HSE06 predicts that rhombohedral MoNa2Br6 in R-3 (under uniaxial strain of -4.5% in the [11-20] direction) has a net magnetic moment μ of 0.22 Bohr magnetons per atom.